First-principles data

1. (0001) hexagonal Cu₃YMg₃ surface (P6₃/m), slab thickness = 6.5 Å: HISS theoretical band gap 0.0 eV
2. monoclinic LiCsS (P2₁/m): DFT-HSE06 theoretical band gap 3.2 eV
3. Ru2PtNiAl4 (R-3m): DFT-HSE06 theoretical band gap 0.0 eV
4. (1 0 0) monoclinic AlNi₄Fe surface (C2/m), slab thickness = 7.6 Å: DFT-HSE06 theoretical band gap 0.0 eV
5. Pb3O4 (Pbam), (100) surface, 10.2 Å film: HISS theoretical band gap 2.8 eV; vs measured: bulk Pb3O4 (red lead, P42/mbc): band gap = 2.14 eV
6. (0001) trigonal Ga₂Pt₂Rh surface (P3̄m1), slab thickness = 10.4 Å: DFT-PBEsol theoretical band gap 0.0 eV
7. orthorhombic RhMg₂Sr (Cmcm): DFT-HSE06 theoretical band gap 0.0 eV
8. (0 1 0) monoclinic Al₄Ni₂NbTa surface (Cm), slab thickness = 9.4 Å: rev-vdW-DF2 theoretical band gap 0.0 eV